First-principles data

Within r²SCAN+rVV10, the reaction Zr-O + HCl → Zr-Cl + H-O of one molecule with one Zr-O bond in amorphous Zr2Al2O7 (lowest found in a search over such bonds) (remark: this method missed its lab check on reaction energies; a learned potential made the glass; the search is unsure in glasses with a metal; the attacked bond doesn't fully break) is found to have a reaction energy relative to the gas-phase molecule and the pristine glass (negative = exothermic) of -0.32 eV.